DFT results

Compound; Space group; Theory; Result
lithium scandium titanium oxide LiScTiO4; Imma, no. 74; r2SCAN; "electron density-of-states effective mass 1.2 mₑ; conduction-band effective DOS at 300 K 3.2e+19 per cm³; energy separation between the two lowest conduction bands 0.14 eV; m_h 2.2 mₑ; valence-band density-of-states effective mass 3.1 mₑ; valence band effective density of states N_v at 300 K 1.3e+20 per cm³"
vanadium germanide VGe; P213, no. 198; r2SCAN; "EFG tensor eigenvalue V_zz for V 0.36 ×10²¹ V/m²; vanadium electric field gradient (EFG) asymmetry parameter 0.00; modulus of the vanadium nuclear quadrupole coupling e²Qq/h 0.449 MHz; V NQR frequency ν_NQR (highest line) 0.096 MHz; EFG tensor eigenvalue V_zz for Ge -8.48 ×10²¹ V/m²; germanium electric field gradient (EFG) asymmetry parameter 0.00"
potassium silver magnesium bromide K2Ag2MgBr6; C2/m, no. 12; r2SCAN+SOC; "valence-band spin splitting 0.00 meV; spin-splitting parameter α of the valence band 0.00 eV Å; conduction-band spin splitting 0.00 meV; spin-splitting strength α in the conduction band 0.00 eV Å"
TlIn2F7; Cmmm; r2SCAN; "hole effective mass along c 3.8 mₑ; m*_h,b 3.8 mₑ; effective hole mass parallel to a 12 mₑ"
strontium hafnium arsenide SrHfAs2; R-3m, no. 166; r2SCAN; "ε_2^inter(3 eV) 5.5; ε_2^inter(5 eV) 9.6"
CaPd6Zn5 intermetallic; Cmmm, no. 65; r2SCAN; "reflectivity (450 nm) 46 %; reflectivity (550 nm) 54 %; reflectivity (633 nm) 63 %; reflectivity (650 nm) 64 %"
NaBaFeCmO6; F-43m, no. 216; r2SCAN+U; "local magnetic moment on Fe 3.66 Bohr magnetons; magnetic moment per Cm site 4.88 Bohr magnetons; local magnetic moment on O -0.07 Bohr magnetons"
LaScPt intermetallic; P4/nmm, no. 129; r2SCAN; "modulus of the scandium nuclear quadrupole coupling e²Qq/h 10.8 MHz; Sc NQR frequency ν_NQR (highest line) 2.32 MHz"
SrIn intermetallic; Cmcm, no. 63; r2SCAN; "unscreened plasma frequency 3.51 eV; √⟨v_F²⟩ 5.97 ×10⁵ m/s; figure of merit ρ_0λ 26.1 ×10⁻¹⁶ Ω m²; lowest plasma frequency ω_p 1.34 eV; largest principal plasma frequency 5.50 eV; ρ × λ (best axis) 11.6 ×10⁻¹⁶ Ω m²"
silver niobium sulfide AgNbS2; P63/mmc, no. 194; HSE06; computed energy band gap 0.10 eV
CaLa2N; R3m; r2SCAN+rVV10; formation energy from the elements -0.77 eV atom⁻¹
D022 VAl3; I4/mmm, no. 139; r2SCAN; "ε_2^inter(0.5 eV) 17; ε_2^inter(0.75 eV) 17; ε_2^inter(1 eV) 15; ε_2^inter(1.25 eV) 16; ε_2^inter(1.5 eV) 25; ε_2^inter(2 eV) 23"
silver tungsten sulfide Ag2WS4; I-42m, no. 121; r2SCAN+SOC; "valence-band spin splitting 1 meV; spin-splitting parameter α of the valence band 0.08 eV Å; conduction-band spin splitting 0.00 meV"
cesium mercury iron bromide Cs2HgFeBr6; I4/mmm, no. 139; r2SCAN+U+rVV10; "unsigned on-site spin magnetic moment (Fe, w/ SOC) 3.59 Bohr magnetons; net spin magnetic moment including spin–orbit interaction 4.00 μB per formula unit"
LuBiO4; P2/c; r2SCAN; energy spacing of the two uppermost valence bands 0.01 eV
At4 Ge1 Li2; C2/m, no. 12; r2SCAN+rVV10; formation energy from the elements -0.69 eV atom⁻¹